Computed values

One impact of a neutral 25 eV Ar atom on copper (111) after deposition of 9.1 Cl per nm² onto the bare surface (0° incidence, aimed 0.1 Å from the midpoint of the widest opening between the uppermost atoms, line of flight 0.09 Å from a Cu atom lying 0.5 Å beneath the top and 1.39 Å from another Cu atom lying 2.5 Å beneath the top, T$_{slab}$ = 0 K, at the force maximum on the projectile) was studied in r²SCAN molecular dynamics (remark: the total energy wasn't well conserved; one trajectory, not a mean), where its kinetic energy (KE) of the impinging particle equals 1.88 eV.

Within r²SCAN ΔSCF on r²SCAN+rVV10 geometries, a C atom (in C6H16NSi; bonded to 3 H and C; one of 4 alike) of reacted SiH3(NiPr2) (split into C6H16FNSi (with F from the slab, with no bond to the surface) and H (on Si)) on F-terminated Si(100)-(2×1) (one F per dimer atom) (adsorption density 0.85 nm⁻²) (remark: its lab check passed, but had no case like this; other products may be lower) is found to have a binding energy E$_b$ of the carbon 1s level with respect to the vacuum level of the surface without adsorbates (calibrated to one measured line) of 290.09 eV.